{"compound": "Ir", "space_group": "Fm-3m", "system": "Cd solute atom at an Ir lattice site, coherent TB on (111),", "method": "r2SCAN", "Q_Bader(Cd), site nearest the fault plane [e]": 0.61, "nearest-neighbour distance of Cd at the site closest to the fault plane [Å]": 2.766, "net atomic charge of Cd from Bader analysis, far from the fault [e]": 0.62, "shortest bond length of Cd in the bulk-like region away from the fault [Å]": 2.761, "defect relaxation volume away from the fault, in the bulk-like region [Å3]": 3.9}
{"compound": "Ta", "space_group": "Im-3m", "system": "isolated [111] wire in vacuum, 0.98 nm in diameter,, 12 atoms per period", "method": "r2SCAN", "remark": "magnetic here, unlike the bulk, perhaps spuriously; functionals differ widely on its moments", "max. site magnetic moment [Bohr magnetons]": 0.27, "minimum local magnetic moment (negative if antiparallel to the largest) [Bohr magnetons]": -0.03, "Σμ_i over all atoms in the 12-atom cell [Bohr magnetons]": 1.50}
{"compound": "NH2/NH-terminated amorphous Si3N4 (4.3 NH2/nm², 4.3 NH/nm²)", "system": "inhibitor layer of imidazole (bound by imidazole → C3H3N2* + H*, opening a bond of the surface), 1.16 nm² periodic slab model", "method": "ωB97M-V//r²SCAN+rVV10", "remark": "r2SCAN+rVV10 missed its lab check on layers' densities and losses; one more molecule would fit; one patch of a glass that a learned potential made; sensitive to the site; the slab has a lower form; this layer may not form", "reaction energy per newly adsorbed molecule as the surface density rises from 0.9 to 1.7 molecules/nm² [eV]": -1.28, "reaction energy per newly adsorbed molecule as the surface density rises from 1.7 to 2.6 molecules/nm² [eV]": -0.26}
{"compound": "amorphous InGaZnO4 of low density (5.24 g/cm³)", "system": "H atom (neighbours Ga at 1.52 Å (which has 3 O), Zn at 1.94 Å (4 O); nearest O at 2.05 and 2.73 Å) at an O vacancy holding one H (charge -1; as H on metal; the missing O was bonded to 1 In, 2 Ga and 1 Zn; nearest metals Zn at 1.6 Å, In at 2.0 Å, Ga at 2.3 Å, In at 3.2 Å and Ga at 3.4 Å)", "method": "HSE06 on r²SCAN geometries", "remark": "such values missed their lab check, which had only other elements; a learned potential made the glass; it may ionize in a larger cell; metals trap two of the electrons, and in HSE06 such forms are almost never as stable as charge +1", "electric quadrupole coupling constant C_Q of the ²H nucleus [MHz]": 0.085, "EFG asymmetry parameter η": 0.21}
{"compound": "aqueous half-reaction [MoOF4(H2O)]⁻ + e⁻ ⇌ [MoF4(OH)2]²⁻", "method": "LC-ωPBE-D3(BJ)/SMD//B3LYP-D4 with no outer waters and a literature proton hydration energy", "remark": "the same calculation in ωB97M-V/SMD missed its lab check; the method's mean absolute error on like measurements is 0.44 V", "standard reduction potential E° versus the standard hydrogen electrode [V]": -0.77}
{"compound": "a-SiO2 with 4.1 surface OH sites per nm²", "system": "band of the Si-O stretch of OH bonded to Si (mixed with the motion of the slab's own bonds; the lower in wavenumber of 2 such; one mode per cell) at the reacting site before the step O-H* + O-Hf(C5H5)(NMe2)2* → (O)2Hf(C5H5)(NMe2)* + HNMe2 (earlier: HfCp(NMe2)3 binds at O-H and loses NMe2 as HNMe2), slab model with a cell area of 1.5 nm²", "method": "rev-vdW-DF2", "remark": "one small patch, and a learned potential made the glass", "mean internuclear distance r of the bonds taking part in the stretch [Å]": 1.646}
{"compound": "OH adsorbed on Si-terminated MnP-type RhSi(011) (axes b < a < c)", "method": "rev-vdW-DF2", "remark": "this method missed its lab check", "formation energy referenced to gas-phase H2O and H2 [eV]": -1.22}
{"compound": "Zn_5 on clean monoclinic HfO2(-111)", "system": "unreacted on the surface", "method": "rev-vdW-DF2", "remark": "the same calculation in r2SCAN+rVV10 missed its lab check; the flat form isn't level", "energy of the heaped or upright form less the flat-lying form [eV]": -0.27}